Calculated properties

According to DFT-r2SCAN, Ti<sub>4</sub>PbSiC<sub>2</sub> (No. 187) (plane: (0 0 1), along: 1 0 0) has a τ<sub>ideal</sub> on (001) along [100] of 6.7 GPa and a shear strain at maximum shear stress of 9 %.
At the DFT-r2SCAN level, Mg<sub>2</sub>Hf<sub>3</sub>Ta<sub>2</sub>N<sub>8</sub>H<sub>2</sub> (No. 166) (plane: (0 0 1), along: 1 0 0) shows a τ<sub>ideal</sub> on (001) along [100] of 0.9 GPa and a shear strain at maximum shear stress of 2 %.
At the DFT-r2SCAN level, Ba<sub>4</sub>TiTa<sub>3</sub>O<sub>12</sub> (No. 123) (plane: (0 0 1), along: 1 0 0) shows a τ<sub>ideal</sub> on (001) along [100] of 29.4 GPa and a shear strain at maximum shear stress of 32 %.
At the DFT-r2SCAN level, FeAl<sub>2</sub>B<sub>2</sub> (No. 127) (plane: (0 0 1), along: 1 0 0) shows a τ<sub>ideal</sub> on (001) along [100] of 14.9 GPa and a shear strain at maximum shear stress of 20 %.
At the DFT-r2SCAN level, corundum-type gallium oxide (plane: (0 0 1), along: 1 0 0) shows a τ<sub>ideal</sub> on (001) along [100] of 9.6 GPa and a shear strain at maximum shear stress of 15 %.
At the DFT-r2SCAN level, Ruddlesden-Popper SrLa<sub>2</sub>Al<sub>2</sub>O<sub>7</sub> (plane: (0 0 1), along: 1 0 0) shows a τ<sub>ideal</sub> on (001) along [100] of 15.6 GPa and a shear strain at maximum shear stress of 16 %.